First-principles data

crystal, symmetry, theory, remark, result
Pd3S8, R-3, r2SCAN+rVV10, -, elongation of the equilibrium shape 1; flatness of the equilibrium shape 1.02; mean surface energy of the equilibrium shape 0.499 J/m²; formation energy of a 5 nm particle -0.167 eV per atom
Nb3Ga2, P4/mbm, r2SCAN+rVV10, -, elongation of the equilibrium shape 1; flatness of the equilibrium shape 1.002; share of the equilibrium shape on its main form of face 49 %; mean surface energy of the equilibrium shape 2.62 J/m²; formation energy of a 5 nm particle -0.124 eV per atom; sphericity of the equilibrium shape 0.96
cerium monosilicide, No. 62, r2SCAN+rVV10, -, elongation of the equilibrium shape 1.03; flatness of the equilibrium shape 1.18; share of the equilibrium shape on its main form of face 25 %; mean surface energy of the equilibrium shape 1.192 J/m²; formation energy of a 5 nm particle -0.499 eV per atom
La-Cu-In compound La2Cu2In, No. 127, r2SCAN+rVV10, -, elongation of the equilibrium shape 1; flatness of the equilibrium shape 1.06; share of the equilibrium shape on its main form of face 36 %; mean surface energy of the equilibrium shape 1.142 J/m²; formation energy of a 5 nm particle -0.151 eV per atom; sphericity of the equilibrium shape 0.96
SnZnCu2TeSe3, No. 8, r2SCAN+rVV10, -, elongation of the equilibrium shape 1.02; flatness of the equilibrium shape 1.14; share of the equilibrium shape on its main form of face 18 %; mean surface energy of the equilibrium shape 0.53 J/m²; formation energy of a 5 nm particle -0.293 eV per atom; sphericity of the equilibrium shape 0.95
Co-Ni compound Co3Ni, No. 194, DFT (r2SCAN), -, elongation of the equilibrium shape 1.001; flatness of the equilibrium shape 1; share of the equilibrium shape on its main form of face 41 %; mean surface energy of the equilibrium shape 2.52 J/m²; formation energy of a 5 nm particle 0.190 eV per atom; sphericity of the equilibrium shape 0.95
barium indium oxide (Ba4In2O), No. 141, r2SCAN+rVV10, -, elongation of the equilibrium shape 1.11; flatness of the equilibrium shape 1; share of the equilibrium shape on its main form of face 38 %; mean surface energy of the equilibrium shape 0.619 J/m²; formation energy of a 5 nm particle -1.033 eV per atom; sphericity of the equilibrium shape 0.96
indium hafnium nitride (InHf3N2), No. 194, DFT (r2SCAN), -, elongation of the equilibrium shape 1.13; flatness of the equilibrium shape 1; share of the equilibrium shape on its main form of face 51 %; mean surface energy of the equilibrium shape 1.723 J/m²; formation energy of a 5 nm particle -1.165 eV per atom; sphericity of the equilibrium shape 0.94
Bi4GeSe7, No. 164, r2SCAN+rVV10, -, elongation of the equilibrium shape 1; flatness of the equilibrium shape 2.72; share of the equilibrium shape on its main form of face 51 %; mean surface energy of the equilibrium shape 0.28 J/m²; formation energy of a 5 nm particle -0.312 eV per atom; sphericity of the equilibrium shape 0.769
Ti3Si, P42/n, DFT (r2SCAN), -, elongation of the equilibrium shape 1; flatness of the equilibrium shape 1.01; share of the equilibrium shape on its main form of face 27 %; mean surface energy of the equilibrium shape 2.07 J/m²; formation energy of a 5 nm particle -0.263 eV per atom; sphericity of the equilibrium shape 0.96
CeCoGe3, I4mm, DFT (r2SCAN), -, elongation of the equilibrium shape 1.14; flatness of the equilibrium shape 1; mean surface energy of the equilibrium shape 1.19 J/m²; formation energy of a 5 nm particle -0.379 eV per atom; sphericity of the equilibrium shape 0.97
potassium mercury telluride (K2HgTe2), No. 72, r2SCAN+rVV10, with most of the surface rearranged, elongation of the equilibrium shape 1.005; flatness of the equilibrium shape 1.15; share of the equilibrium shape on its main form of face 28 %; mean surface energy of the equilibrium shape 0.26 J/m²; formation energy of a 5 nm particle -0.806 eV per atom; sphericity of the equilibrium shape 0.92
ytterbium silicide (Yb5Si3), No. 193, DFT (r2SCAN), -, elongation of the equilibrium shape 1; flatness of the equilibrium shape 1.26; mean surface energy of the equilibrium shape 0.98 J/m²; formation energy of a 5 nm particle -0.411 eV per atom; share of the equilibrium shape on {0001} 4.9 %
Ti-Nb compound Ti5Nb3, No. 25, DFT (r2SCAN), -, elongation of the equilibrium shape 1.03; flatness of the equilibrium shape 1.085; mean surface energy of the equilibrium shape 1.97 J/m²; formation energy of a 5 nm particle 0.327 eV per atom; sphericity of the equilibrium shape 0.95
Sr-Mg-Zn compound SrMg6Zn2, No. 123, r2SCAN+rVV10, -, elongation of the equilibrium shape 1.01; flatness of the equilibrium shape 1; mean surface energy of the equilibrium shape 0.824 J/m²; formation energy of a 5 nm particle 0.052 eV per atom; sphericity of the equilibrium shape 0.93
tungsten arsenide (W2As3), No. 12, DFT (r2SCAN), -, elongation of the equilibrium shape 1.06; flatness of the equilibrium shape 1.553; share of the equilibrium shape on its main form of face 41 %; mean surface energy of the equilibrium shape 0.99 J/m²; formation energy of a 5 nm particle 0.055 eV per atom; sphericity of the equilibrium shape 0.84
Cs2CuAuBr6, I4/mmm, r2SCAN+rVV10, -, elongation of the equilibrium shape 1.01; flatness of the equilibrium shape 1; mean surface energy of the equilibrium shape 0.24 J/m²; formation energy of a 5 nm particle -1.021 eV per atom; sphericity of the equilibrium shape 0.93; share of the equilibrium shape on {001} 1.1 %
Heusler AlTiCo2, No. 225, DFT (r2SCAN), -, elongation of the equilibrium shape 1; flatness of the equilibrium shape 1; mean surface energy of the equilibrium shape 2.621 J/m²; formation energy of a 5 nm particle -0.348 eV per atom; sphericity of the equilibrium shape 0.94
indium bismuth telluride (In2BiTe), No. 141, r2SCAN+rVV10, -, elongation of the equilibrium shape 1; flatness of the equilibrium shape 1.06; mean surface energy of the equilibrium shape 0.461 J/m²; formation energy of a 5 nm particle -0.097 eV per atom; sphericity of the equilibrium shape 0.90
Sc4In3Ga, P4/mmm, DFT (r2SCAN), -, elongation of the equilibrium shape 1.18; flatness of the equilibrium shape 1; mean surface energy of the equilibrium shape 1.13 J/m²; formation energy of a 5 nm particle -0.374 eV per atom; sphericity of the equilibrium shape 0.91
TaMo, Cmmm, DFT (r2SCAN), -, elongation of the equilibrium shape 1.02; flatness of the equilibrium shape 1.034; mean surface energy of the equilibrium shape 2.94 J/m²; formation energy of a 5 nm particle 0.281 eV per atom; sphericity of the equilibrium shape 0.95
Zr4Co2N, Fd-3m, DFT (r2SCAN), -, elongation of the equilibrium shape 1; flatness of the equilibrium shape 1; mean surface energy of the equilibrium shape 2.108 J/m²; formation energy of a 5 nm particle -0.464 eV per atom; sphericity of the equilibrium shape 0.98
chalcopyrite silver indium telluride, -, r2SCAN+rVV10, -, elongation of the equilibrium shape 1.18; flatness of the equilibrium shape 1; share of the equilibrium shape on its main form of face 41 %; mean surface energy of the equilibrium shape 0.41 J/m²; formation energy of a 5 nm particle -0.215 eV per atom; sphericity of the equilibrium shape 0.927
bismuth gallium oxide (Bi5Ga2O12), No. 12, DFT (r2SCAN), -, elongation of the equilibrium shape 1.06; flatness of the equilibrium shape 1.18; share of the equilibrium shape on its main form of face 37 %; mean surface energy of the equilibrium shape 0.489 J/m²; formation energy of a 5 nm particle -1.304 eV per atom; sphericity of the equilibrium shape 0.90